Computed values

[GGA-PBEsol] Ba4Tl3InAs4 (Cm): harmonic mean of the directional hole effective masses = 0.479 m_e, Voigt–Reuss–Hill shear modulus = 20.26 GPa, polycrystalline Young's modulus (Hill) = 51.25 GPa, Poisson's ratio (Voigt–Reuss–Hill average) = 0.265, isotropic aggregate V_P = 3.077 km s⁻¹
[GGA-PBEsol] RbAlBrCl5 (P1) (remark: doubtful): harmonic mean of the directional hole effective masses = 6.763 m_e
[DFT-LDA] PbSr3S4 (P4/mmm): harmonic mean of the directional hole effective masses = 0.200 m_e, Voigt–Reuss–Hill shear modulus = 34.80 GPa, polycrystalline Young's modulus (Hill) = 87.48 GPa, c11 = 106.5 GPa, c12 = 55.25 GPa
[r2SCAN meta-GGA] Fr2LuAgBr6 (Fm-3m): harmonic mean of the directional hole effective masses = 0.705 m_e
[DFT-LDA] Ca4H6BrCl (C2/m): harmonic mean of the directional hole effective masses = 0.197 m_e
[r2SCAN+D3(BJ)-ATM] InNbS4 (P2/c): harmonic mean of the directional hole effective masses = 0.540 m_e, frequency of the highest optical mode at Γ in the computed cell = 405.0 1/cm
[LDA+SOC] RbNaMg2P2 (P4mm): harmonic mean of the directional hole effective masses = 0.723 m_e
[mTASK] MgAgBr3 (R-3): harmonic mean of the directional hole effective masses = 1.747 m_e
[r2SCAN meta-GGA] La4YLiS8 (I-4): harmonic mean of the directional hole effective masses = 0.856 m_e, frequency of the highest optical mode at Γ in the computed cell = 299.6 1/cm
[r2SCAN meta-GGA] Ca2PbSnO6 (P21/c) (remark: doubtful): harmonic mean of the directional hole effective masses = 2.254 m_e
[BEEF-vdW] BaCaOTe (P63mc): harmonic mean of the directional hole effective masses = 0.978 m_e, Voigt–Reuss–Hill shear modulus = 14.40 GPa, polycrystalline Young's modulus (Hill) = 37.85 GPa, c11 = 47.72 GPa, c12 = 25.98 GPa
[DFT-LDA] MgAg2SnS4 (P-42m): harmonic mean of the directional hole effective masses = 0.256 m_e
[GGA-PBEsol] K3AgZn2Se4 (Cm) (remark: doubtful): harmonic mean of the directional hole effective masses = 6.248 m_e
[HISS] ordered Sn0.25Ge0.125Si0.625 (Pmm2): harmonic mean of the directional hole effective masses = 0.173 m_e, Voigt–Reuss–Hill shear modulus = 57.77 GPa, polycrystalline Young's modulus (Hill) = 140.8 GPa, Poisson's ratio (Voigt–Reuss–Hill average) = 0.219, hardness (Vickers, empirical estimate) = 8.723 GPa, isotropic aggregate V_P = 6.331 km s⁻¹
[r2SCAN meta-GGA] CsBaHgSb (F-43m): harmonic mean of the directional hole effective masses = 0.323 m_e
[r2SCAN meta-GGA] Ba4MgTe5 (I4/mmm): harmonic mean of the directional hole effective masses = 0.563 m_e